{"formula": "Rb2PtCl6", "sg": "Fm-3m", "case": "electrons", "xc": "HSE06+SOC", "(S²σ/τ)_max at room temperature [×10¹⁰ W/(m K² s)]": 9.8, "(S²σ/τ)_max at T = 600 K [×10¹⁰ W/(m K² s)]": 24, "(S²σ/τ)_max at T = 900 K [×10¹⁰ W/(m K² s)]": 35}
{"formula": "3R-molybdenum ditelluride", "case": "Mo 3d level, reference: molybdenum, in space group 229", "xc": "r²SCAN", "EB measured from E_VBM [eV]": 227.65, "shift in binding energy [eV]": -0.25, "core-level shift excluding final-state screening [eV]": -0.19, "final-state screening contribution to the chemical shift [eV]": -0.06}
{"formula": "OsBaO3", "sg": "Pm-3m, No. 221", "xc": "r²SCAN", "magnetic moment [μ_B/atom]": 0.00}
{"formula": "AuFeF6", "sg": "R-3, No. 148", "xc": "r2SCAN+U", "phonon cut-off frequency ν_max [cm^-1]": 584, "highest longitudinal-optic mode frequency at the Brillouin zone centre [cm^-1]": 578, "⟨ωph⟩ [cm^-1]": 265, "Debye temperature from the mean phonon frequency [K]": 508, "widest phononic band gap [cm^-1]": 41, "zero-point energy [meV/atom]": 49.3}
{"formula": "CsBrF6", "sg": "R-3", "case": "electrons", "xc": "HSE06+SOC", "remark": "The electrons are so heavy that they may hop rather than move in bands, which the calculation assumes", "thermoelectric power (TEP) at 600 K with doping of 1e+18 per cubic centimetre [μV K⁻¹]": -805, "thermoelectric power (TEP) at 600 K with doping of 1e+19 per cubic centimetre [μV K⁻¹]": -606, "thermoelectric power (TEP) at 600 K with doping of 1e+20 per cubic centimetre [μV K⁻¹]": -408, "thermoelectric power (TEP) at 600 K with doping of 1e+21 per cubic centimetre [μV K⁻¹]": -205}
{"formula": "BaCdSbF", "sg": "P4/nmm", "case": "holes", "xc": "r2SCAN+SOC", "remark": "The undoped crystal's own electrons and holes change the coefficient by 10 μV/K or more up to 10¹⁹ per cm³ at 600 K and up to 10¹⁹ at 900 K, and the second set's often at heavier doping and lower temperature too. Those values, of which some even have their sign reversed, hang on the gap, and on giving electrons and holes the same relaxation time. r2SCAN usually makes a gap too narrow. HSE06 gives these bands a gap of 0.65 eV", "thermoelectric power (TEP) at 600 K with doping of 1e+18 per cubic centimetre [μV K⁻¹]": 59, "thermoelectric power (TEP) at 600 K with doping of 1e+19 per cubic centimetre [μV K⁻¹]": 326, "thermoelectric power (TEP) at 600 K with doping of 1e+20 per cubic centimetre [μV K⁻¹]": 160, "thermoelectric power (TEP) at 600 K with doping of 1e+21 per cubic centimetre [μV K⁻¹]": 69}
{"formula": "ordered Mg0.25Zn0.75Se", "sg": "I-42m, No. 121", "xc": "r²SCAN", "elastic constant C11 [GPa]": 81.9, "elastic constant C12 [GPa]": 50.4, "elastic constant C13 [GPa]": 50.5, "elastic constant C33 [GPa]": 81.9, "elastic constant C44 [GPa]": 35.6, "elastic constant C66 [GPa]": 35.6}
{"formula": "monoclinic Mo8O23", "sg": "P2/c, No. 13", "xc": "r2SCAN+U and PBEsol+U", "ε_inf": 8.83, "ionic dielectric constant ε_ion": 12.1, "index of refraction (n)": 2.97, "n_max − n_min": 1.655, "below-bandgap Fresnel reflectance": 0.246, "αel [Å³ per formula unit]": 76.8}
{"formula": "ordered GeSe0.875S0.125", "sg": "P-1, No. 2", "case": "T/K = 300", "xc": "r2SCAN+rVV10", "wavenumber below which vibrational modes carry 50% of the heat current [cm^-1]": 40, "wavenumber below which vibrational modes carry 90% of the heat current [cm^-1]": 86}
{"formula": "cubic YNaK2F6", "case": "free carriers (electrons)", "xc": "HSE06+SOC", "thermoelectric power (TEP) at 900 K with doping of 1e+18 per cubic centimetre [μV K⁻¹]": -561, "thermoelectric power (TEP) at 900 K with doping of 1e+19 per cubic centimetre [μV K⁻¹]": -364, "thermoelectric power (TEP) at 900 K with doping of 1e+20 per cubic centimetre [μV K⁻¹]": -178}
{"formula": "Al2Ge2O7", "sg": "P2_1/c, No. 14", "xc": "r²SCAN", "Froehlich coupling parameter of the electron polaron": 2.21, "electron polaron stabilization energy [meV]": 145, "polaron-renormalized electron effective mass [m0]": 0.61, "mean LO phonon frequency ωLO [meV]": 64}
{"formula": "BaFe2Se3", "sg": "Pmc21", "xc": "r2SCAN+rVV10", "rms displacement of Ba along the a axis at 298 K [Å]": 0.117, "b-axis RMS displacement of Ba at 298 K [Å]": 0.151, "rms displacement of Ba along c at 298 K [Å]": 0.162, "rms displacement of Fe along the a axis at 298 K [Å]": 0.093, "b-axis RMS displacement of Fe at 298 K [Å]": 0.105, "rms displacement of Fe along c at 298 K [Å]": 0.112}
{"formula": "LiIO3", "sg": "P63", "case": "at 300 K", "xc": "r²SCAN", "median MFP of heat-carrying phonons [nm]": 7.4, "median group velocity of heat-carrying phonons [km/s]": 2.2, "median relaxation time of heat-carrying phonons [ps]": 3.3}
{"formula": "CdAlCl4", "sg": "P-1", "xc": "HSE06", "ε_inf": 2.99, "index of refraction (n)": 1.73, "n_max − n_min": 0.047, "below-bandgap Fresnel reflectance": 0.071, "αel [Å³ per formula unit]": 15.2}
{"formula": "Au3Na2RbAs2", "sg": "R-3m, No. 166", "case": "T/K = 300", "xc": "r2SCAN+rVV10", "κph [W m⁻¹ K⁻¹]": 0.62, "isotopically pure κph [W m⁻¹ K⁻¹]": 0.62, "κph with boundary scattering for 100 nm grains [W m⁻¹ K⁻¹]": 0.54, "lattice thermal diffusivity [mm²/s]": 0.37, "CV/V [MJ/(m³ K)]": 1.68, "heat-capacity-weighted anharmonic phonon linewidth as a percentage of frequency": 6.2}
{"formula": "BaMn3(PO4)3", "sg": "Imma", "xc": "r2SCAN+U", "rms displacement of P along the a axis at 298 K [Å]": 0.070, "b-axis RMS displacement of P at 298 K [Å]": 0.070, "rms displacement of P along c at 298 K [Å]": 0.069, "rms displacement of O along the a axis at 298 K [Å]": 0.094, "b-axis RMS displacement of O at 298 K [Å]": 0.092, "rms displacement of O along c at 298 K [Å]": 0.089}